Computed values

monoclinic O₃Sm₂
functional: the free ion's multiplets
effective magnetic moment of the free f ion at 300 K: 1.6 μ_B

NaO₂Yb in #166
functional: the free ion's multiplets
effective magnetic moment of the free f ion at 300 K: 4.5 μ_B

UB2 in P6/mmm
functional: the free ion's multiplets
effective magnetic moment of the free f ion at 300 K: 3.7 μ_B

Ba₂Ce₂O₁₁Th₃ in #166
functional: the free ion's multiplets
effective magnetic moment of the free f ion at 300 K: 2.6 μ_B

DyLuS₃ in #155
functional: the free ion's multiplets
effective magnetic moment of the free f ion at 300 K: 10.6 μ_B

SmMo2Al4 in I4/mmm
functional: the free ion's multiplets
effective magnetic moment of the free f ion at 300 K: 1.6 μ_B

EuPt2Al2 in I4/mmm
functional: the free ion's multiplets
effective magnetic moment of the free f ion at 300 K: 7.9 μ_B

EuF₃Li in #167
functional: the free ion's multiplets
effective magnetic moment of the free f ion at 300 K: 7.9 μ_B

PrSSe in #14
functional: the free ion's multiplets
effective magnetic moment of the free f ion at 300 K: 3.6 μ_B

Sm5NiBi3 in P63/mcm
functional: the free ion's multiplets
effective magnetic moment of the free f ion at 300 K: 1.6 μ_B